Simulation summary

ε-Cu3Sn (space group #59), orientation-averaged, single crystal, fully diffuse surfaces, a < b; r2SCAN+SOC + a Boltzmann size-effect model (remark: not checked against measurements; its bulk resistivity comes from a calculation that missed its lab check); ρ_film (5 nm, 295 K) 15.3 μΩ·cm; ρ_film (10 nm, 295 K) 11.0 μΩ·cm; ρ_film (20 nm, 295 K) 8.64 μΩ·cm; ρ_film (50 nm, 295 K) 7.17 μΩ·cm